We ran PET-OMat-S (machine-learned potential) on ordered Ta0.875Nb0.125 in C2/m, monoclinic (remark: without LO-TO splitting) and found that its highest Γ-point phonon frequency is 183 1/cm. When Pt7Rh2 in Fmmm, orthorhombic is calculated with PBEsol (remark: without LO-TO splitting), the highest Γ-point phonon frequency is 198 1/cm. When NaAu3ZrSe2S2 in Cmm2 is calculated with PBEsol (remark: without LO-TO splitting), the highest Γ-point phonon frequency is 371 1/cm. We ran PET-OMat-S+D3(BJ) (machine-learned potential) on Cl2HK in R-3m, rhombohedral (remark: without LO-TO splitting) and found that its highest Γ-point phonon frequency is 908 1/cm. We ran BEEF-vdW on RbRhS2 in R3m, rhombohedral (remark: without LO-TO splitting) and found that its highest Γ-point phonon frequency is 304 1/cm. We ran r2SCAN on MgPb5Se2Te4 in P3m1, trigonal (remark: without LO-TO splitting) and found that its highest Γ-point phonon frequency is 200 1/cm. We ran PET-OMat-S (machine-learned potential) on CGe2Si11 in Imm2, orthorhombic (remark: without LO-TO splitting) and found that its highest Γ-point phonon frequency is 554 1/cm. We ran PET-OMat-S (machine-learned potential) on Ba2Mg4PbSn3 in P-4m2, tetragonal (remark: without LO-TO splitting) and found that its highest Γ-point phonon frequency is 260 1/cm. When AlNi4U in F-43m, cubic ((001) biaxial strain, ε = +3%) is calculated with HSE06 (remark: without LO-TO splitting), the highest Γ-point phonon frequency is 370 1/cm. When Br2HTl in I4/mcm, tetragonal is calculated with PET-OMat-S (machine-learned potential) (remark: without LO-TO splitting), the highest Γ-point phonon frequency is 831 1/cm. When ordered In0.5Ga0.5Al4As2Bi3 in Pm, monoclinic is calculated with PET-MAD-S 1.6 (machine-learned potential) (remark: without LO-TO splitting), the highest Γ-point phonon frequency is 348 1/cm. We ran MACE-MPA-0 (machine-learned potential) on Ta3V4 in I4/mmm (remark: without LO-TO splitting) and found that its highest Γ-point phonon frequency is 214 1/cm. When ordered Y2In0.5Ga0.5N in P-6m2, hexagonal is calculated with PBEsol (remark: without LO-TO splitting), the highest Γ-point phonon frequency is 389 1/cm. We ran SevenNet-l3i5 (machine-learned potential) on CoCs2F6Li in P-3m1, trigonal (remark: without LO-TO splitting) and found that its highest Γ-point phonon frequency is 574 1/cm. We ran Stillinger-Weber (force field) on ordered Cd0.2Hg0.4Zn0.4Se in R3m, rhombohedral (remark: without LO-TO splitting) and found that its highest Γ-point phonon frequency is 319 1/cm. We ran PET-OMAD-S (machine-learned potential) on Ag7Al in I4/mmm, tetragonal (remark: without LO-TO splitting) and found that its highest Γ-point phonon frequency is 208 1/cm.